{"compound": "Ca3Mg2Ga", "space_group": "Cmmm", "method": "r2SCAN", "formation energy from the elements [eV per atom]": -0.22}
{"compound": "La3NiSi3", "space_group": "Imm2", "method": "r2SCAN", "volume scaling exponent of the magnetic moment": 2.73, "K [GPa]": 70.5}
{"compound": "Ni2Pd2Pt", "space_group": "Immm", "method": "r2SCAN", "reflectivity at 450 nm [%]": 63, "reflectivity at 550 nm [%]": 67, "reflectivity at 633 nm [%]": 71, "reflectivity at 650 nm [%]": 72}
{"compound": "Sr2NiGe3", "space_group": "Fmmm", "method": "r2SCAN", "electronic DOS at the Fermi energy [per eV per atom]": 0.42}
{"compound": "La2NiRhO6", "space_group": "P21/c", "method": "r2SCAN+U", "nearest-neighbour Rh–O distance [Å]": 1.98, "nearest-neighbour Ni–O distance [Å]": 2.04, "nearest-neighbour La–O distance [Å]": 2.40}
{"compound": "PbMn3(CO3)4", "space_group": "R32", "method": "HSE06", "calculated VBM–CBM gap [eV]": 5.02}
{"compound": "LaNiIn", "space_group": "Pnma", "method": "r2SCAN", "La 5d electron count per atom (filled states)": 2.3, "La 5d-band center vs. E_F (occupied states) [eV]": -2.30, "La 4f electron count per atom (filled states)": 0.2, "La 4f-band center vs. E_F (occupied states) [eV]": -1.55, "Ni 3d electron count per atom (filled states)": 8.9, "Ni 3d-band center vs. E_F (occupied states) [eV]": -1.84}
{"compound": "graftonite-type Mn3(PO4)2", "space_group": "P21/c", "method": "r2SCAN+U", "Mn 3d electron count per atom (filled states)": 5.2, "Mn 3d-band center vs. VBM (occupied states) [eV]": -2.57, "P 3p electron count per atom (filled states)": 1.0, "P 3p-band center vs. VBM (occupied states) [eV]": -6.51, "O 2p electron count per atom (filled states)": 5.1, "O 2p-band center vs. VBM (occupied states) [eV]": -4.29}